Calculations on a substitutional Te impurity at the Br site (Te_Br) in LiBr (P4_2/mnm, no. 136) (1 in 16) with PBEsol yield a net spin moment of the cell of 0.998 μB and a largest spin moment on one atom of 0.426 μB.
Calculations on neutral antisite Cr on the Ti sublattice (Cr_Ti) (site 1 of 2) in AgCrTiS4 (P2, no. 3) (28-atom cell) with PBEsol yield a net spin moment of the cell of 14 μB and a largest spin moment on one atom of 2.564 μB.
With r²SCAN, we obtain for a neutral H interstitial (H_i) in HfTiGe2O8 (Imm2, no. 44) (24-atom cell) (remark: doubtful) a net spin moment of the cell of 1 μB and a largest spin moment on one atom of 0.446 μB.
With vdW-DF-cx, we obtain for a substitutional vanadium impurity at the Zn site (site 2 of 2) in 4H-ZnS (1 in 16) a net spin moment of the cell of 3 μB and a largest spin moment on one atom of 2.549 μB.
With PBEsol, we obtain for a substitutional Mn impurity at the Ta site (Mn_Ta) in fergusonite LuTaO4 (C2/c, no. 15) (1 in 4) a net spin moment of the cell of 2 μB and a largest spin moment on one atom of 1.529 μB.
With r2SCAN+rVV10, we obtain for a neutral S-on-Mg antisite in Mg2CrCo3S8 (R-3m) (28-atom cell) (remark: not the ground state; doubtful: the moment doesn't fit the electron count, so bands are partly filled on this k-mesh) a net spin moment of the cell of 6.222 μB and a largest spin moment on one atom of 2.786 μB.
Calculations on a substitutional Ge impurity at the Ga site (Ge_Ga) in langasite-type Ba3Ga3Si2TaO14 (1 in 6) with r²SCAN yield a net spin moment of the cell of 1 μB and a largest spin moment on one atom of 0.177 μB.
Calculations on a substitutional vanadium impurity at the Al site in double perovskite Sr2AlTaO6 (Fm-3m, no. 225) (1 in 4) with PBEsol yield a net spin moment of the cell of 2 μB and a largest spin moment on one atom of 1.323 μB.
Calculations on neutral antisite Ag on the Co sublattice (Ag_Co) in Mo6CoAg (Pm-3, no. 200) (32-atom cell) with PBEsol (remark: doubtful) yield a net spin moment of the cell of 1.319 μB and a largest spin moment on one atom of 0.307 μB.
Calculations on a neutral F vacancy (Vac_F) (site 2 of 3) in ZnVF5 (C2/c, no. 15) (28-atom cell) with r2SCAN+rVV10 yield a net spin moment of the cell of 9 μB and a largest spin moment on one atom of 2.164 μB.
Calculations on a substitutional Lu impurity at the Ca site (Lu_Ca) in CaCrF5 (C2/c, no. 15) (1 in 4) with r²SCAN yield a net spin moment of the cell of 13 μB and a largest spin moment on one atom of 2.801 μB.
With PBEsol, we obtain for a substitutional Ni impurity at the Co site (Ni_Co) in TaRhCo4 (F-43m, no. 216) (1 in 16) (remark: doubtful) a net spin moment of the cell of 20.25 μB.